First-principles data

Calculations on a (100) slab of tetragonal IrCu3 intermetallic (space group P4/nmm) (film thickness 4.0 Å) with DFT (r2SCAN) yield a DOS within ~0.2 eV of EF of 0.580 states/eV per atom.

Calculations on a (110) slab of orthorhombic Mg2Zn3Ga4 intermetallic (space group Fmmm) (film thickness 8.8 Å) with hybrid DFT (HSE06) (remark: doubtful: the cells may differ in a second way, such as a distortion that only some of them made, so their differences needn't come from the stated change) yield a DOS within ~0.2 eV of EF of 0.266 states/eV per atom.

Calculations on the (10-11) surface of Ca4Ga2Al (space group R-3m) (8.7 Å film) with WC yield a DOS within ~0.2 eV of EF of 1.170 states/eV per atom.

With hybrid DFT (HSE06), we obtain for a (001) slab of orthorhombic chromium palladium arsenide CrPdAs (space group Pnma) (film thickness 15.1 Å) a DOS within ~0.2 eV of EF of 0.295 states/eV per atom and a spin polarization around the Fermi energy of 10.45 %.

Calculations on the (001) surface of Hf6MnZn5 (space group Immm) (20.5 Å film) with HISS yield a DOS within ~0.2 eV of EF of 0.438 states/eV per atom.

Calculations on the (110) surface of VPt8 (space group I4/mmm) (17.6 Å film) with DFT (r2SCAN) yield a DOS within ~0.2 eV of EF of 1.026 states/eV per atom.

With HISS, we obtain for a (100) slab of orthorhombic hafnium vanadium phosphide HfV2P (space group Cmcm) (film thickness 5.0 Å) a DOS within ~0.2 eV of EF of 0.501 states/eV per atom.

With BLYP, we obtain for a (100) slab of Fe7Ni3 intermetallic (~13 Å thick ({110} of the parent cubic lattice)) a DOS within ~0.2 eV of EF of 1.049 states/eV per atom, a spin polarization around the Fermi energy of -47.23 % and a max. atomic spin moment ms of 2.979 Bohr magnetons.

With DFT (LDA), we obtain for a (001) slab of orthorhombic tantalum cobalt boride TaCo2B4 (space group Immm) (film thickness 12.4 Å) a DOS within ~0.2 eV of EF of 0.483 states/eV per atom.

With HSEsol, we obtain for a (100) slab of orthorhombic Ba2Sr3Pd intermetallic (space group Immm) (film thickness 11.0 Å) a DOS within ~0.2 eV of EF of 0.880 states/eV per atom.

Calculations on the (110) surface of Sc3BC3 (space group P4/mmm) (7.0 Å film) with r2SCAN+rVV10 yield a DOS within ~0.2 eV of EF of 0.125 states/eV per atom.

Calculations on a (100) slab of tetragonal zirconium tantalum carbide ZrTaC2 (space group P4/nmm) (film thickness 6.4 Å) with DFT-PBEsol (remark: doubtful) yield a DOS within ~0.2 eV of EF of 0.495 states/eV per atom.